[r2SCAN-D4//ωB97X-D3(BJ)] the gas-phase dissociative ionization e⁻ + BHI → BH⁺ + I + 2 e⁻ (remark: not checked against measurements): thermodynamic threshold (T = 0 K) = 12.73 eV
[HSE06 on r2SCAN geometries] amorphous In-Ga-Zn-O (In:Ga:Zn = 4:1:1), O atom (bonded to 3 In and 1 Zn; 3.00 Å from the defect) at an O vacancy (charge +2; the missing O was bonded to 3 In and 1 Ga; nearest metals Ga at 2.1 Å, In at 2.5 Å, In at 2.5 Å, In at 2.6 Å and Zn at 2.8 Å) (remark: such values missed their lab check; a learned potential made the glass): ¹⁷O quadrupole coupling constant (C_Q) = 3.11 MHz
[RPBE on rescaled r2SCAN geometries] PtSi in Pnma, orthorhombic, isolated 0.9 nm thick (010) slab, 5-atomic-layer film with current flowing along [100] at 300 K (remark: not checked against measurements): width-normalized ballistic conductance = 4.41 G₀/nm, ballistic conductance per unit cross-sectional area = 0.374 ×10¹⁵ S/m², conductance per unit cross section relative to bulk in the ballistic limit = 0.861, (σ/τ)/(σ/τ)_bulk at equal constant τ = 0.571
[PBE0-D3(BJ)//ωB97X-D3(BJ)] formation of CoH(NH₂)(CO)₂(NO) from Co(CO)₂(NO) and NH₃ by gas-phase oxidative addition (remark: the same calculation in ωB97M-V missed its lab check on transition metals' reaction enthalpies; spin-contaminated; a species has a lower, rearranged form; the path may end in a higher isomer of the product): ΔH_rxn at 298 K = 103.0 kJ mol⁻¹
[one-shot HSE06 on r2SCAN+rVV10 orbitals and geometries] slab model of the orthorhombic Pca21 ZrO₂ (011) surface (free-standing, 8 cation layers), c as the polar axis, uptake of 5 H₂O per surface in a 38 Å² cell (remark: not checked against measurements; some molecules are loosely bound and turn easily; sensitive to the arrangement of H; the k-mesh can miss a band edge): ionisation energy of the positively polarised face = 5.36 eV, ionization potential of the negatively polarized surface = 7.43 eV, depth of the conduction band minimum below the vacuum level of the positive polar face = 0.95 eV, electron affinity χ of the negatively poled surface = 3.02 eV, calculated energy gap (counting any surface states) = 4.41 eV
[PBE0-D3(BJ) on r2SCAN+rVV10 geometries] non-crystalline MgSiO₃, reaction Mg-O + HF → Mg-F + H-O of one molecule with one Mg-O bond, at one 3.05 Å bond picked as typical, with the attacked Mg bonded to 5 O, and the leaving O to 2 Si at angles of 77° and 149° to the bond (remark: barely checked against measurements; a learned potential made the glass; other bonds change too; probably about 0.2 eV too low, to judge by coupled cluster on molecules; the search is unsure in glasses with a metal; the attacked bond doesn't fully break): E_act with respect to the molecule's most favorable state next to the bond = 1.16 eV
[rev-vdW-DF2] CoH(PF3)2 adsorbed on Si-terminated CoSi2(111): net atoms-in-molecules (AIM) charge of the adsorbate = -0.27 e, work-function difference between the surface with and without the adsorbate, one adsorbate per 1.12 nm² = 0.03 eV, largest harmonic frequency of the adsorbed species = 1149 cm-1
[HSE06 ΔSCF on r2SCAN+rVV10 geometries] α-cristobalite SiO₂(101) surface with 4.9 single silanol groups per nm², C atom (in C6H18HfMgN3O; bonded to 3 H and N; one of 6 alike) of the adsorbed product of the step Mg-O-H* + Hf(NMe2)4 → Mg-O-Hf(NMe2)3* + HNMe2 (earlier: MgCp2 binds at O-H and loses Cp as CpH, then H2O replaces the grafted group's Cp with OH, releasing CpH), coverage 0.61 × 10¹⁴ cm⁻² (remark: not checked against measurements; the product may have lower forms): C 1s XPS chemical shift vs. C bonded to 3 H and one N in gaseous tetrakis(dimethylamido)hafnium = 0.47 eV
[DFT-r2SCAN] InGaZnO₄ quenched into the amorphous state at 270 K ps⁻¹, O atom (bonded to 2 In and 1 Zn; 2.80 Å from the defect) at an O vacancy holding one H (charge -1; as H on metal; the missing O was bonded to 1 In, 1 Ga and 2 Zn; nearest metals Ga at 1.9 Å, Zn at 2.4 Å, Zn at 2.5 Å, In at 2.9 Å and Ga at 3.4 Å) (remark: not checked against measurements; a learned potential made the glass; it may ionize in a larger cell; metals trap two of the electrons, and in HSE06 such forms are almost never as stable as charge +1; without the cell's charged background, about 0.2 eV higher per unit of positive charge; with the core hole its sign may differ): initial-state O 1s core-level binding energy shift relative to the O average in the defect-free film = -0.59 eV, initial-state oxygen 1s core-electron binding energy minus that of the same atom without the defect = 0.08 eV
[transition-state theory with Eckart tunneling on ωB97M-V//ωB97X-D3(BJ)] the gas-phase protolysis Pt(CH2CHCH2)2 + N2H4 → Pt(CH2CHCH2)(NH2NH) + CH3CHCH2 (remark: this method missed its lab check on rates): log10(k∞/k_coll) at 100 °C = -13.8, log10(k∞/k_coll) at 200 °C = -12.0, log10(k∞/k_coll) at 300 °C = -10.7, log10(k∞/k_coll) at 400 °C = -9.9
[r2SCAN+rVV10] slab model of the orthorhombic Pbcn HfO₂ (100) surface (free-standing, 6 cation layers), indexed using lattice parameters 4.9, 5.7 and 5.2 Å, applied biaxial strain of +1.5%, nothing adsorbed (remark: not checked against measurements): average metal–oxygen bond distance for surface O bonded to 2 cations = 1.96 Å, Bader partial charge averaged over surface oxygen atoms bridging 2 cations = -1.22 e, average metal–oxygen bond distance for surface O bonded to 3 cations = 2.08 Å, Bader partial charge averaged over surface oxygen atoms bridging 3 cations = -1.30 e
[rev-vdW-DF2] Sn(NMe2)4 adsorbed on Ru(0001), with a full layer of H in fcc hollows, coverage 0.99 per nm², reacted: split into SnC6H18N3 (on Ru) and C2H7N (with H from the surface, unbound), 1 Sn-N bond opened (remark: not checked against measurements; other products may be lower): reactive adsorption energy from the gas (negative if exothermic) = -2.04 eV